orthorhombic MgHg2S3 [Immm, no. 71] | PET-OMAD-S (machine-learned potential) | isotropic shear modulus μ (Hill approximation) 21.85 GPa | VRH-averaged elastic modulus E 59.55 GPa | ν_VRH 0.363 | longitudinal wave velocity of the polycrystalline aggregate 3.696 km s⁻¹ | polycrystalline transverse sound velocity 1.716 km s⁻¹ | Debye temperature ΘD from the average sound velocity 213.9 K
rhombohedral Ba2CdTeO6 [R-3, no. 148], biaxially strained by +2.4% in the (0001) plane | PBEsol | static dielectric constant κ 19.6
FeSi-type RuGe, uniaxially strained by +0.5% along [110] | r2SCAN | cell volume per atom 14.3 A^3/atom
trigonal HfV5 [P-3m1, no. 164] | PBEsol (remark: doubtful) | room-temperature resistivity 124.4 uOhm cm
W5Cu [Cmmm] | TPSS | calculated band-gap energy 0.00 eV
tetragonal BaCo2Sn2 [I4/mmm, no. 139] | HSE06 (remark: doubtful: the cell isn't fully relaxed) | cell volume per atom 24.9 A^3/atom
tetragonal Hf2ZnGa [P4/mmm, no. 123] | PBEsol (remark: doubtful: two programs disagree under PBEsol) | ρλ figure of merit for c-axis transport 27.89 10⁻¹⁶ Ω m²
GeSc2Te4 [R3m] | r2SCAN+rVV10 | cell volume per atom 29.6 A^3/atom
tetragonal ZrCr5Ga2 [P-4m2, no. 115] | r2SCAN | E_form 0.22 eV per atom
Ca2SnSiAs4 [I-4] | r2SCAN | lowest optical-branch frequency at the BZ center (negative for an imaginary mode) 46.86 cm⁻¹
tetragonal WCu2Ni [P4/mmm, no. 123] | r2SCAN | cell volume per atom 12.5 A^3/atom
monoclinic HgTeSeS [C2/m, no. 12] | HLE16 | CBM effective mass 0.49 m_e